compound & space group & case & method & remark & result \\
\hline
InGa3TeSe3 & P3m1 & +3% uniaxial strain along [11-20], other dimensions held & PET-OMat-S+D3(BJ) (machine-learned potential) & - & E$_{strain}$ 4.866 meV atom⁻¹; tension-positive uniaxial stress 1.899 GPa \\
As1 Ga1 In2 P2 & P3m1 & +1% (10-10) biaxial strain & PBEsol & - & E$_{strain}$ 1.733 meV atom⁻¹; average of the two in-plane principal stresses (tension taken as positive) 1.206 GPa \\
Hf1 O8 Si3 & Fmm2 & - & PBEsol & - & theoretical band-gap energy 4.92 eV \\
Mo4 S7 Se1 & P3m1 & pressurized to 4 GPa & GFN1-xTB (tight binding) & doubtful: it relaxed to a cell whose proportions differ from the given one's by over 8% & volume per atom 17.1 Å³ per atom \\